Simulation summary

crystal, space group, case, functional, remark, E_surf [J/m2]
ordered CoGe0.5Si0.5(001) surface, "P21, #4", film 9.0 angstroms in thickness, PW91, doubtful: it includes the strain energy of another functional's geometry, 1.71
Na2CdSnS4(001) surface, "I-42m, #121", film 6.6 angstroms in thickness, PBE+D3(BJ), doubtful: it includes the strain energy of another functional's geometry, 0.81